trigonal TaPt2SSe5 in P3m1, #156 was studied in SCAN (remark: doubtful: it includes the strain energy of another functional's geometry), where its E_f equals -0.60 eV atom⁻¹.
Within r²SCAN+D4, triclinic Ba6In4AsP7 in P1, #1 is found to have an E_f of -1.03 eV atom⁻¹.
Within PBEsol, monoclinic SrCaCdS3 in C2/c, #15 is found to have an E_f of -1.63 eV atom⁻¹.
Within PBEsol, MgTiSiO5 in Cc is found to have an E_f of -2.92 eV atom⁻¹.
Within PET-MAD-S 1.6 (machine-learned potential), Sb2Se3 in R-3c is found to have an E_f of -0.20 eV atom⁻¹. Experimentally, Sb2Se3 (Pnma) has a formation enthalpy of -0.265 eV/atom (298 K, high-temperature calorimetry).
Within r2SCAN, rhombohedral ordered Mg0.6Zn0.4O in R-3m, #166 is found to have an E_f of -2.45 eV atom⁻¹.
tetragonal ordered Nb0.5Ta0.5Al3 in P4/mmm, #123 was studied in r2SCAN, where its E_f equals -0.43 eV atom⁻¹.
monoclinic MgAgInSe3 in Cm, #8 was studied in optB86b-vdW (remark: doubtful: it includes the strain energy of another functional's geometry), where its E_f equals -0.64 eV atom⁻¹.
Within MACE-MPA-0 (machine-learned potential), triclinic Na2CdSnSeS3 in P1, #1 is found to have an E_f of -0.79 eV atom⁻¹.
trigonal KScTe2 in P-3m1, #164 was studied in PBEsol, where its E_f equals -1.24 eV atom⁻¹.
Within PBEsol+D3(BJ), monoclinic Zn3Ga3SbAs2S3 in Cm, #8 (remark: doubtful: it includes the strain energy of another functional's geometry) is found to have an E_f of -0.46 eV atom⁻¹.
tetragonal silver hexafluorotantalate (AgTaF6) in P42/mcm, #132 was studied in SevenNet-0 (machine-learned potential), where its E_f equals -2.70 eV atom⁻¹.
tetragonal In4P2AsSb in P-4m2, #115 was studied in LDA, where its E_f equals -0.16 eV atom⁻¹.
Within LDA, antiperovskite Co3InN (remark: doubtful: it includes the strain energy of another functional's geometry) is found to have an E_f of -0.22 eV atom⁻¹.
NiAgIn in Imma was studied in r2SCAN, where its E_f equals 0.01 eV atom⁻¹.
Within vdW-DF-C09, tetragonal Ti4Mo in I4/m, #87 (remark: doubtful: it includes the strain energy of another functional's geometry) is found to have an E_f of -0.05 eV atom⁻¹.
Y3Ag3ZrTe8 in R-3m was studied in r²SCAN+SOC (remark: doubtful: it includes the strain energy of another functional's geometry), where its E_f equals -1.02 eV atom⁻¹.
Within PBEsol, tetragonal YTiWIr2 in I-4m2, #119 is found to have an E_f of -0.54 eV atom⁻¹.
Within SevenNet-0 (machine-learned potential), tetragonal SrPtAgGe2 in I-4m2, #119 is found to have an E_f of -0.56 eV atom⁻¹.
Sc3InS6 in R3 was studied in HSE06, where its E_f equals -1.73 eV atom⁻¹.
beta-trilithium nitride was studied in PET-OMat-S+D3(BJ) (machine-learned potential), where its E_f equals -0.59 eV atom⁻¹. Measurements on Li3N (P6/mmm) find a formation enthalpy of -164 kJ/mol.
Within PBEsol, hexagonal Li6PN in P-6m2, #187 (superlattice, 1/1 stacking) is found to have an E_f of -0.47 eV atom⁻¹.
Within PBEsol, Sr4MgO5 in I4/mmm is found to have an E_f of -2.67 eV atom⁻¹.
Within r2SCAN, orthorhombic MgAgO2 in Cmmm, #65 is found to have an E_f of -1.47 eV atom⁻¹.
BaSr3S4 in Cmmm was studied in WC (remark: doubtful: it includes the strain energy of another functional's geometry), where its E_f equals -2.18 eV atom⁻¹.
Within PBEsol+D3(BJ), trigonal AlSbSiSe in P3m1, #156 is found to have an E_f of -0.20 eV atom⁻¹.
orthorhombic caesium cyanide (CsCN) in Pmmn, #59 was studied in PBEsol, where its E_f equals -0.24 eV atom⁻¹. In the lab, CsCN (Pm-3m) shows a formation enthalpy of -121 kJ/mol (298.15 K).
cubic Rh6SnSb in Fm-3m, #225 was studied in r2SCAN, where its E_f equals -0.25 eV atom⁻¹.
NaCu2PSe3S in Cm was studied in PBEsol, where its E_f equals -0.37 eV atom⁻¹.
Within AM05, trigonal La2Au2SbP in P3m1, #156 is found to have an E_f of -0.95 eV atom⁻¹.
orthorhombic WNi in Cmcm, #63 was studied in r2SCAN, where its E_f equals 0.07 eV atom⁻¹.
TaHf2S2Se4 in P3m1 was studied in r²SCAN+rVV10, where its E_f equals -1.41 eV atom⁻¹.